{"formula": "tetragonal Sr-122 (SrFe2As2)", "sg": "I4/mmm", "case": "(101) facet, 11.3 Å thick film", "xc": "GGA-PBE", "remark": "doubtful", "density of states within about 0.2 eV of the Fermi level [states/eV per atom]": 0.620, "spin polarisation near the Fermi level [%]": -13.71, "largest spin moment on one atom [μB]": 2.072}
{"formula": "rhombohedral In2NP", "sg": "R3m", "xc": "GGA-PBEsol", "density of states within about 0.2 eV of the Fermi level [states/eV per atom]": 0.125}
{"formula": "(100)-oriented monoclinic ordered In0.8Ga0.2Te surface", "sg": "C2/m", "case": "12.4 Å thick film", "xc": "r²SCAN", "density of states within about 0.2 eV of the Fermi level [states/eV per atom]": 0.332}
{"formula": "(100)-oriented monoclinic ordered W0.5Mo0.5Si2 surface", "sg": "C2/m", "case": "11.8 Å thick film", "xc": "GGA-PBEsol", "density of states within about 0.2 eV of the Fermi level [states/eV per atom]": 0.431}
{"formula": "(100)-oriented orthorhombic CoCu2O3 surface", "sg": "Pmmn", "case": "3.8 Å thick film", "xc": "LDA+U", "remark": "not the ground state", "density of states within about 0.2 eV of the Fermi level [states/eV per atom]": 0.359, "spin polarisation near the Fermi level [%]": 100, "largest spin moment on one atom [μB]": 2.644}
{"formula": "hcp palladium", "sg": "P6_3/mmc", "xc": "revPBE", "density of states within about 0.2 eV of the Fermi level [states/eV per atom]": 2.284, "mean Fermi velocity [10⁵ m/s]": 2.322}
{"formula": "SrZn2Sb2", "sg": "P-3m1", "xc": "GGA-PBEsol", "remark": "doubtful", "density of states within about 0.2 eV of the Fermi level [states/eV per atom]": 0.042}
{"formula": "(11-20)-oriented rhombohedral TiWC2 surface", "sg": "R-3m", "case": "4.6 Å thick film", "xc": "GGA-PBEsol", "density of states within about 0.2 eV of the Fermi level [states/eV per atom]": 0.501}
{"formula": "orthorhombic MoW5", "sg": "Cmmm", "xc": "GGA-PBE", "density of states within about 0.2 eV of the Fermi level [states/eV per atom]": 0.493}
{"formula": "(100)-oriented orthorhombic NiCoFe2 surface", "sg": "Imm2", "case": "3.7 Å thick film", "xc": "GGA-PBE", "density of states within about 0.2 eV of the Fermi level [states/eV per atom]": 1.104, "spin polarisation near the Fermi level [%]": -68.73, "largest spin moment on one atom [μB]": 2.953}
{"formula": "Al6Co", "case": "slab cut parallel to the (001) plane, roughly 13 Å in thickness, outermost Al sites occupied by Ga", "xc": "GGA-PBE", "density of states within about 0.2 eV of the Fermi level [states/eV per atom]": 0.450}
{"formula": "trigonal Ga2CO", "sg": "P3m1", "xc": "PBE+D3", "density of states within about 0.2 eV of the Fermi level [states/eV per atom]": 0.118}
{"formula": "orthorhombic sulphur (S)", "sg": "Cmmm", "case": "(001) facet, 7.7 Å thick film", "xc": "GGA-PBE", "density of states within about 0.2 eV of the Fermi level [states/eV per atom]": 0.478}
{"formula": "tetragonal TaNb2CN2", "sg": "I4mm", "xc": "r²SCAN", "density of states within about 0.2 eV of the Fermi level [states/eV per atom]": 0.392}
{"formula": "trigonal PtSeTe", "sg": "P3m1", "xc": "GGA-PBEsol", "density of states within about 0.2 eV of the Fermi level [states/eV per atom]": 0.342}
{"formula": "orthorhombic NiPdGeSi", "sg": "Pmn2_1", "xc": "r²SCAN", "density of states within about 0.2 eV of the Fermi level [states/eV per atom]": 0.280}
{"formula": "(0001)-oriented α-zirconium surface", "sg": "P6_3/mmc", "case": "10.2 Å thick film", "xc": "WC", "density of states within about 0.2 eV of the Fermi level [states/eV per atom]": 1.545}
{"formula": "Pt2CdSn", "sg": "P-6m2", "case": "(11-20) surface, 6.2 Å film", "xc": "LDA", "remark": "doubtful", "density of states within about 0.2 eV of the Fermi level [states/eV per atom]": 0.390}
{"formula": "tetragonal diiron boride (Fe2B)", "sg": "I4/mcm", "case": "(101) facet, 8.0 Å thick film", "xc": "r²SCAN", "density of states within about 0.2 eV of the Fermi level [states/eV per atom]": 0.432, "spin polarisation near the Fermi level [%]": -31.85, "largest spin moment on one atom [μB]": 2.683}
{"formula": "orthorhombic VMoS4", "sg": "Pmma", "case": "two-dimensional crystal, 1-layer", "xc": "optB88-vdW", "density of states within about 0.2 eV of the Fermi level [states/eV per atom]": 0.558}
{"formula": "D022 VNi3", "sg": "I4/mmm", "case": "(100) surface, 5.2 Å film", "xc": "r²SCAN", "density of states within about 0.2 eV of the Fermi level [states/eV per atom]": 1.359}
{"formula": "(11-20)-oriented hexagonal ordered Ta0.5Nb0.5C surface", "sg": "P-6m2", "case": "3.7 Å thick film", "xc": "GGA-PBEsol", "density of states within about 0.2 eV of the Fermi level [states/eV per atom]": 0.304}
{"formula": "rock-salt HfN", "sg": "Fm-3m", "case": "(001) surface, 11.2 Å film", "xc": "r²SCAN", "density of states within about 0.2 eV of the Fermi level [states/eV per atom]": 0.277}
{"formula": "LaNiSi", "sg": "I41md", "case": "(100) surface, 10.5 Å film", "xc": "r²SCAN", "density of states within about 0.2 eV of the Fermi level [states/eV per atom]": 0.710}